Calculated properties

Formula & Case & Theory & Remark & Ga 1s binding energy shift without final-state effects, relative to the Ga average in the defect-free film [eV] & Initial-state Ga 1s core-level binding energy shift relative to the same atom in the defect-free structure [eV] \\
\hline
a-InGaZnO$_4$ model prepared by cooling at 3 K/ps & Ga atom (bonded to 4 O and 1 H; to 4 O without the defect; 1.78 Å from the defect) at interstitial H (charge -1; as H on metal; nearest metals Zn at 1.7 Å, Ga at 1.8 Å, Ga at 3.0 Å, Zn at 3.3 Å and Ga at 3.3 Å) & DFT (r2SCAN) & not checked against measurements; a learned potential made the glass; usually not the lowest form at this charge; includes a lasting rearrangement of the glass; without the cell's charged background, about 0.2 eV higher per unit of positive charge; with the core hole its sign may differ & -0.28 & -0.25 \\
In-Ga-Zn oxide (amorphous, 1:3:2 metal atomic ratio) & Ga atom (bonded to 4 O; 3.46 Å from the defect) at an O vacancy (charge 0; the missing O was bonded to 3 Ga; nearest metals Ga at 1.4 Å, Ga at 1.7 Å, Ga at 2.1 Å, Ga at 3.5 Å and Ga at 3.5 Å) & DFT (r2SCAN) & not checked against measurements; a learned potential made the glass; with the core hole its sign may differ & -0.38 & -0.01 \\
In-Ga-Zn oxide (amorphous, 1:2:1 metal atomic ratio) & Ga atom (bonded to 5 O; 3.27 Å from the defect) at an O vacancy (charge +2; the missing O was bonded to 2 Ga and 1 Zn; nearest metals Zn at 2.1 Å, Ga at 2.7 Å, Ga at 2.9 Å, Ga at 3.3 Å and Ga at 3.3 Å) & DFT (r2SCAN) & not checked against measurements; a learned potential made the glass; includes a lasting rearrangement of the glass; without the cell's charged background, about 0.2 eV higher per unit of positive charge; with the core hole its sign may differ & -0.16 & -0.34 \\
non-crystalline Ga$_2$O$_3$ & Ga atom (bonded to 5 O; 3.83 Å from the defect) at an O vacancy holding one H (charge -1; as H on metal; the missing O was bonded to 3 Ga; nearest metals Ga at 1.6 Å, Ga at 1.6 Å, Ga at 2.1 Å, Ga at 3.3 Å and Ga at 3.4 Å) & DFT (r2SCAN) & not checked against measurements; a learned potential made the glass; metals trap two of the electrons, and in HSE06 such forms are almost never as stable as charge +1; without the cell's charged background, about 0.2 eV higher per unit of positive charge; with the core hole its sign may differ & -0.10 & 0.05 \\
amorphous In-Ga-O with In:Ga = 1:1 & Ga atom (with a share of the trapped electrons; neighbours O at 1.84 and 1.86 Å; nearest metal In at 2.76 Å; 2.09 Å from the defect) at an O vacancy holding one H (charge -1; as H on metal; the missing O was bonded to 1 In and 2 Ga; nearest metals Ga at 1.9 Å, Ga at 2.1 Å, In at 2.2 Å, In at 3.5 Å and Ga at 3.7 Å) & DFT (r2SCAN) & not checked against measurements; a learned potential made the glass; metals trap two of the electrons, and in HSE06 such forms are almost never as stable as charge +1; without the cell's charged background, about 0.2 eV higher per unit of positive charge; with the core hole its sign may differ & 0.10 & -0.14 \\
amorphous Ga-Zn-O with Ga:Zn = 2:1 & Ga atom (bonded to 5 O; 2.43 Å from the defect) at interstitial H (charge +1; as a hydroxyl; nearest metals Ga at 2.4 Å, Ga at 2.5 Å, Zn at 2.8 Å, Zn at 2.9 Å and Zn at 3.3 Å) & DFT (r2SCAN) & not checked against measurements; a learned potential made the glass; includes a lasting rearrangement of the glass; without the cell's charged background, about 0.2 eV higher per unit of positive charge; with the core hole its sign may differ & -0.32 & 0.34 \\
In-Ga-Zn oxide (amorphous, 1:3:6 metal atomic ratio) & Ga atom (bonded to 5 O; to 4 O without the defect; 2.67 Å from the defect) at interstitial H (charge -1; as a hydroxyl; nearest metals Zn at 2.4 Å, Zn at 2.4 Å, Zn at 2.6 Å, Ga at 2.7 Å and Ga at 2.8 Å) & DFT (r2SCAN) & not checked against measurements; a learned potential made the glass; metals trap two of the electrons, and in HSE06 such forms are almost never as stable as charge +1; includes a lasting rearrangement of the glass; without the cell's charged background, about 0.2 eV higher per unit of positive charge; with the core hole its sign may differ & -0.13 & -0.08 \\
amorphous Ga-Zn oxide (Ga:Zn = 1:1) & Ga atom (bonded to 5 O; 2.60 Å from the defect) at interstitial H (charge +1; as a hydroxyl; nearest metals Zn at 2.4 Å, Zn at 2.4 Å, Zn at 2.5 Å, Ga at 2.6 Å and Ga at 2.7 Å) & DFT (r2SCAN) & not checked against measurements; a learned potential made the glass; includes a lasting rearrangement of the glass; without the cell's charged background, about 0.2 eV higher per unit of positive charge; with the core hole its sign may differ & -0.23 & 0.11 \\
amorphous In-Ga-O with In:Ga = 1:5 & Ga atom (bonded to 5 O; 2.47 Å from the defect) at interstitial H (charge -1; as H on metal; nearest metals Ga at 1.7 Å, In at 2.3 Å, Ga at 2.5 Å, In at 2.8 Å and In at 3.1 Å) & DFT (r2SCAN) & not checked against measurements; a learned potential made the glass; usually not the lowest form at this charge; without the cell's charged background, about 0.2 eV higher per unit of positive charge; with the core hole its sign may differ & -0.52 & -0.09 \\
In-Ga-Zn oxide (amorphous, 1:1:2 metal atomic ratio) & Ga atom (bonded to 4 O; 2.59 Å from the defect) at an O vacancy holding two H (charge +2; as one H on metal and a hydroxyl; the missing O was bonded to 1 In, 1 Ga and 2 Zn; nearest metals In at 2.0 Å, Zn at 2.2 Å, Zn at 2.4 Å, Ga at 2.6 Å and Zn at 3.5 Å) & DFT (r2SCAN) & not checked against measurements; a learned potential made the glass; includes a lasting rearrangement of the glass; without the cell's charged background, about 0.2 eV higher per unit of positive charge; with the core hole its sign may differ & 0.17 & -0.20 \\
amorphous Ga-Zn oxide (Ga:Zn = 5:1) & Ga atom (neighbours O at 1.84, 1.87 and 1.88 Å; H at 1.52 Å; nearest metal Zn at 2.94 Å; 1.52 Å from the defect) at an O vacancy holding one H (charge -1; as H on metal; the missing O was bonded to 3 Ga; nearest metals Ga at 1.5 Å, Ga at 1.7 Å, Ga at 2.1 Å, Ga at 3.2 Å and Ga at 3.4 Å) & DFT (r2SCAN) & not checked against measurements; a learned potential made the glass; metals trap two of the electrons, and in HSE06 such forms are almost never as stable as charge +1; without the cell's charged background, about 0.2 eV higher per unit of positive charge; with the core hole its sign may differ & -0.34 & -0.19 \\